{"formula": "an isolated pair of neutral Ga and Y atoms", "case": "lowest electronic state found, head-on collision, by centre-of-mass energy", "xc": "scalar-relativistic LDA", "remark": "not checked against measurements", "r_min(E = 1000 eV) [angstrom]": 0.609, "r_min(E = 3000 eV) [angstrom]": 0.428}
{"formula": "an isolated pair of neutral Mg and Zr atoms", "case": "lowest electronic state found, head-on collision, by centre-of-mass energy", "xc": "scalar-relativistic LDA", "remark": "not checked against measurements", "r_min(E = 1 eV) [angstrom]": 2.106, "r_min(E = 3 eV) [angstrom]": 1.905, "r_min(E = 10 eV) [angstrom]": 1.581, "r_min(E = 30 eV) [angstrom]": 1.296, "r_min(E = 100 eV) [angstrom]": 0.986, "r_min(E = 300 eV) [angstrom]": 0.715}
{"formula": "isolated Mg⁰–Al⁰ atom pair", "case": "energies in the center-of-mass system, collision at zero impact parameter, lowest state found", "xc": "scalar-relativistic PBE0", "remark": "not checked against measurements", "r_min(E = 1000 eV) [angstrom]": 0.3556, "r_min(E = 3000 eV) [angstrom]": 0.2186}
{"formula": "isolated He⁰–Xe⁰ atom pair", "case": "energies in the center-of-mass system, collision at zero impact parameter, lowest state found", "xc": "scalar-relativistic r2SCAN", "remark": "this method missed its lab check on noble gases' repulsion below 80 eV", "r_min(E = 1 eV) [angstrom]": 2.162, "r_min(E = 3 eV) [angstrom]": 1.814, "r_min(E = 10 eV) [angstrom]": 1.405, "r_min(E = 30 eV) [angstrom]": 1.030, "r_min(E = 100 eV) [angstrom]": 0.717, "r_min(E = 300 eV) [angstrom]": 0.4851}
{"formula": "isolated K⁰–Mn⁰ atom pair", "case": "energies in the center-of-mass system, collision at zero impact parameter, lowest state found", "xc": "scalar-relativistic ωB97M-V", "remark": "not checked against measurements", "r_min(E = 1 eV) [angstrom]": 2.546, "r_min(E = 3 eV) [angstrom]": 1.968, "r_min(E = 10 eV) [angstrom]": 1.527, "r_min(E = 30 eV) [angstrom]": 1.222, "r_min(E = 100 eV) [angstrom]": 0.922, "r_min(E = 300 eV) [angstrom]": 0.697}
{"formula": "isolated H⁰–V⁰ atom pair", "case": "energies in the center-of-mass system, collision at zero impact parameter, lowest state found", "xc": "scalar-relativistic MP2", "remark": "not checked against measurements", "r_min(E = 1 eV) [angstrom]": 1.129, "r_min(E = 3 eV) [angstrom]": 1.033, "r_min(E = 10 eV) [angstrom]": 0.848, "r_min(E = 30 eV) [angstrom]": 0.640, "r_min(E = 100 eV) [angstrom]": 0.4354, "r_min(E = 300 eV) [angstrom]": 0.2803}
{"formula": "isolated In⁰–I⁰ atom pair", "case": "energies in the center-of-mass system, collision at zero impact parameter, lowest state found", "xc": "scalar-relativistic PBE0", "remark": "not checked against measurements", "r_min(E = 1000 eV) [angstrom]": 0.735, "r_min(E = 3000 eV) [angstrom]": 0.530}
{"formula": "isolated Cu⁰–Ba⁰ atom pair", "case": "energies in the center-of-mass system, collision at zero impact parameter, lowest state found", "xc": "scalar-relativistic CCSD(T)", "remark": "not checked against measurements; less sure, as one determinant describes the pair poorly", "r_min(E = 3 eV) [angstrom]": 1.893, "r_min(E = 10 eV) [angstrom]": 1.633, "r_min(E = 30 eV) [angstrom]": 1.378, "r_min(E = 100 eV) [angstrom]": 1.102}
{"formula": "isolated Mn⁰–In⁰ atom pair", "case": "energies in the center-of-mass system, collision at zero impact parameter, lowest state found", "xc": "scalar-relativistic MP2", "remark": "not checked against measurements; less sure, as one determinant describes the pair poorly", "r_min(E = 30 eV) [angstrom]": 1.409}
{"formula": "isolated K⁰–La⁰ atom pair", "case": "energies in the center-of-mass system, collision at zero impact parameter, lowest state found", "xc": "scalar-relativistic CCSD(T)", "remark": "not checked against measurements", "r_min(E = 1000 eV) [angstrom]": 0.605}
{"formula": "isolated Ca⁰–Au⁰ atom pair", "case": "energies in the center-of-mass system, collision at zero impact parameter, lowest state found", "xc": "scalar-relativistic PBE0", "remark": "not checked against measurements", "r_min(E = 1 eV) [angstrom]": 1.937, "r_min(E = 3 eV) [angstrom]": 1.827, "r_min(E = 10 eV) [angstrom]": 1.618, "r_min(E = 30 eV) [angstrom]": 1.376, "r_min(E = 100 eV) [angstrom]": 1.100, "r_min(E = 300 eV) [angstrom]": 0.862}
{"formula": "isolated Sc⁰–Y⁰ atom pair", "case": "energies in the center-of-mass system, collision at zero impact parameter, lowest state found", "xc": "scalar-relativistic PBE0", "remark": "not checked against measurements", "r_min(E = 1 eV) [angstrom]": 1.968, "r_min(E = 3 eV) [angstrom]": 1.823, "r_min(E = 10 eV) [angstrom]": 1.602, "r_min(E = 30 eV) [angstrom]": 1.349, "r_min(E = 100 eV) [angstrom]": 1.061, "r_min(E = 300 eV) [angstrom]": 0.814}
{"formula": "isolated Mn⁰–Ga⁰ atom pair", "case": "energies in the center-of-mass system, collision at zero impact parameter, lowest state found", "xc": "scalar-relativistic CCSD(T)", "remark": "not checked against measurements", "r_min(E = 3000 eV) [angstrom]": 0.3778}
{"formula": "isolated Se⁰–Cd⁰ atom pair", "case": "energies in the center-of-mass system, collision at zero impact parameter, lowest state found", "xc": "scalar-relativistic Hartree-Fock", "remark": "not checked against measurements", "r_min(E = 1000 eV) [angstrom]": 0.654, "r_min(E = 3000 eV) [angstrom]": 0.466}
{"formula": "isolated S⁰–Ru⁰ atom pair", "case": "energies in the center-of-mass system, collision at zero impact parameter, lowest state found", "xc": "scalar-relativistic MP2", "remark": "not checked against measurements; less sure, as one determinant describes the pair poorly", "r_min(E = 300 eV) [angstrom]": 0.785}
{"formula": "isolated C⁰–Sb⁰ atom pair", "case": "energies in the center-of-mass system, collision at zero impact parameter, lowest state found", "xc": "scalar-relativistic PBE0", "remark": "not checked against measurements", "r_min(E = 1 eV) [angstrom]": 1.491, "r_min(E = 3 eV) [angstrom]": 1.436, "r_min(E = 10 eV) [angstrom]": 1.310, "r_min(E = 30 eV) [angstrom]": 1.127, "r_min(E = 100 eV) [angstrom]": 0.867, "r_min(E = 300 eV) [angstrom]": 0.642}
{"formula": "isolated He⁰–V⁰ atom pair", "case": "energies in the center-of-mass system, collision at zero impact parameter, lowest state found", "xc": "scalar-relativistic Hartree-Fock", "remark": "not checked against measurements", "r_min(E = 1000 eV) [angstrom]": 0.2135, "r_min(E = 3000 eV) [angstrom]": 0.1108}
{"formula": "isolated Ar⁰–Cd⁰ atom pair", "case": "energies in the center-of-mass system, collision at zero impact parameter, lowest state found", "xc": "scalar-relativistic Hartree-Fock", "remark": "not checked against measurements", "r_min(E = 1000 eV) [angstrom]": 0.584, "r_min(E = 3000 eV) [angstrom]": 0.3953}
{"formula": "isolated H⁰–Br⁰ atom pair", "case": "energies in the center-of-mass system, collision at zero impact parameter, lowest state found", "xc": "scalar-relativistic LDA", "remark": "not checked against measurements", "r_min(E = 1000 eV) [angstrom]": 0.1701, "r_min(E = 3000 eV) [angstrom]": 0.0887}
{"formula": "isolated Cu⁰–Bi⁰ atom pair", "case": "energies in the center-of-mass system, collision at zero impact parameter, lowest state found", "xc": "scalar-relativistic r2SCAN", "remark": "not checked against measurements", "r_min(E = 300 eV) [angstrom]": 0.915, "r_min(E = 1000 eV) [angstrom]": 0.675, "r_min(E = 3000 eV) [angstrom]": 0.4973}
{"formula": "an isolated pair of neutral He and Tc atoms", "case": "lowest electronic state found, head-on collision, by centre-of-mass energy", "xc": "scalar-relativistic MP2", "remark": "not checked against measurements", "r_min(E = 1000 eV) [angstrom]": 0.2653, "r_min(E = 3000 eV) [angstrom]": 0.1491}
{"formula": "an isolated pair of neutral S and Sb atoms", "case": "lowest electronic state found, head-on collision, by centre-of-mass energy", "xc": "scalar-relativistic PBE0", "remark": "not checked against measurements", "r_min(E = 1000 eV) [angstrom]": 0.576, "r_min(E = 3000 eV) [angstrom]": 0.388}
{"formula": "isolated P⁰–La⁰ atom pair", "case": "energies in the center-of-mass system, collision at zero impact parameter, lowest state found", "xc": "scalar-relativistic r2SCAN", "remark": "not checked against measurements", "r_min(E = 300 eV) [angstrom]": 0.823, "r_min(E = 1000 eV) [angstrom]": 0.572, "r_min(E = 3000 eV) [angstrom]": 0.387}
{"formula": "isolated system of two neutral strontium atoms", "case": "energies in the center-of-mass system, collision at zero impact parameter, lowest state found", "xc": "scalar-relativistic ωB97M-V", "remark": "not checked against measurements", "r_min(E = 1000 eV) [angstrom]": 0.637, "r_min(E = 3000 eV) [angstrom]": 0.4555}